DFT results

Within r2SCAN, N substituting for O near the interface of Al2O3 on GaN(0001) (depth 0.8 Å in the amorphous Al2O3 from interface 1 (Ga-polar (0001) GaN/a-Al2O3), site with 2 Al and 1 Ga neighbours) (remark: one site in one model; shallow levels aren't counted) is found to have a most stable defect charge state with the Fermi energy at the valence-band maximum of GaN of 1 e and a thermodynamically stable charge state at E_F = E_CBM in GaN of -1 e.
a Si dangling bond with three N back-bonds and added NH2 near the Si3N4 interface on the polar faces of GaN (interface 2, GaN (000-1) (N face)/amorphous Si3N4, d = 1.0 Å into the Si3N4) was studied in TASK (remark: one site in one model; shallow levels aren't counted; a lower structure may be missing; the carrier is trapped on other atoms nearby), where its most stable defect charge state with the Fermi energy at the valence-band maximum of GaN equals 1 e and its thermodynamically stable charge state at E_F = E_CBM in GaN equals 0.00 e.